{"compound": "triclinic Cu2ZnSnSe3S", "space_group": "P1", "system": "Sb-for-Sn substitution", "method": "r2SCAN with HSE06 band edges", "ZPL position for hole capture by a center of charge 0 [eV]": 0.55, "reorganisation energy λ for hole capture by a centre of charge 0 [eV]": 0.11, "mean energy of the phonons coupled to hole capture by a centre of charge 0 [meV]": 21, "lower bound on the HR factor for hole capture at charge 0": 5.4, "crossing-point barrier for nonradiative multiphonon hole capture by the center in charge state 0 [eV]": 0.43, "peak photon energy emitted if hole capture by the 0 charge state is radiative [eV]": 0.44}
{"compound": "cubic NaYRuH6", "space_group": "F-43m", "system": "Mg-for-Y substitution", "method": "r2SCAN with HSE06 band edges", "remark": "further charges may be stable", "0–0 transition energy for electron capture starting from charge state 0 [eV]": 2.65, "reorganisation energy λ for electron capture by a centre of charge 0 [eV]": 0.76, "mean energy of the phonons coupled to electron capture by a center of charge 0 [meV]": 68, "lower bound on the HR factor for electron capture at charge 0": 11.2, "classical energy barrier to non-radiative electron capture by the defect in charge state 0 [eV]": 1.17, "photoluminescence peak energy for radiative recombination of a conduction-band electron with the defect in charge state 0 [eV]": 1.89}
{"compound": "monoclinic Nd(IO3)3", "space_group": "P21/c", "system": "interstitial H atom", "method": "r2SCAN with HSE06 band edges", "remark": "further charges may be stable", "ZPL position for hole capture by a center of charge -1 [eV]": 3.25, "reorganisation energy λ for hole capture by a centre of charge -1 [eV]": 1.13, "mean energy of the phonons coupled to hole capture by a centre of charge -1 [meV]": 49, "crossing-point barrier for nonradiative multiphonon hole capture by the center in charge state -1 [eV]": 1.00, "peak photon energy emitted if hole capture by the -1 charge state is radiative [eV]": 2.12, "PL FWHM (300 K, hole capture, initial charge -1) [eV]": 0.64}
{"compound": "GeSi2O6", "space_group": "C2/c", "system": "F on O's site, site 8f at 0.11 0.12 0.55", "method": "r2SCAN with HSE06 band edges", "ZPL position for hole capture by a center of charge 0 [eV]": 3.94, "reorganisation energy λ for hole capture by a centre of charge 0 [eV]": 2.38, "mean energy of the phonons coupled to hole capture by a centre of charge 0 [meV]": 56, "lower bound on the HR factor for hole capture at charge 0": 42.3, "crossing-point barrier for nonradiative multiphonon hole capture by the center in charge state 0 [eV]": 0.26, "peak photon energy emitted if hole capture by the 0 charge state is radiative [eV]": 1.56}
{"compound": "rhombohedral Y6SeO12", "space_group": "R-3", "system": "N-for-O substitution, 18f lattice site located at 0.04, 0.18, 0.89", "method": "r2SCAN with HSE06 band edges", "ZPL position for hole capture by a center of charge -1 [eV]": 2.14, "reorganisation energy λ for hole capture by a centre of charge -1 [eV]": 1.02, "mean energy of the phonons coupled to hole capture by a centre of charge -1 [meV]": 52, "lower bound on the HR factor for hole capture at charge -1": 19.6, "crossing-point barrier for nonradiative multiphonon hole capture by the center in charge state -1 [eV]": 0.31, "peak photon energy emitted if hole capture by the -1 charge state is radiative [eV]": 1.12}
{"compound": "Ag2HgSnTe2S2", "space_group": "C2", "system": "Hg vacancy", "method": "r2SCAN+rVV10 with HSE06 band edges", "0–0 transition energy for electron capture starting from charge state -1 [eV]": 0.34, "reorganisation energy λ for electron capture by a centre of charge -1 [eV]": 0.15, "mean energy of the phonons coupled to electron capture by a center of charge -1 [meV]": 16, "lower bound on the HR factor for electron capture at charge -1": 9.3, "classical energy barrier to non-radiative electron capture by the defect in charge state -1 [eV]": 0.06}
{"compound": "t-AlF3", "system": "interstitial H atom", "method": "r2SCAN with HSE06 band edges", "ZPL position for hole capture by a center of charge -1 [eV]": 6.58, "reorganisation energy λ for hole capture by a centre of charge -1 [eV]": 3.79, "mean energy of the phonons coupled to hole capture by a centre of charge -1 [meV]": 60, "lower bound on the HR factor for hole capture at charge -1": 63.6, "crossing-point barrier for nonradiative multiphonon hole capture by the center in charge state -1 [eV]": 0.51, "peak photon energy emitted if hole capture by the -1 charge state is radiative [eV]": 2.79}
{"compound": "tetragonal CaCu2O4", "space_group": "I41/a", "system": "native Cu interstitial", "method": "r2SCAN with HSE06 band edges", "ZPL position for hole capture by a center of charge +1 [eV]": 1.32, "reorganisation energy λ for hole capture by a centre of charge +1 [eV]": 0.16, "mean energy of the phonons coupled to hole capture by a centre of charge +1 [meV]": 47, "lower bound on the HR factor for hole capture at charge +1": 3.3, "crossing-point barrier for nonradiative multiphonon hole capture by the center in charge state +1 [eV]": 2.14, "peak photon energy emitted if hole capture by the +1 charge state is radiative [eV]": 1.16}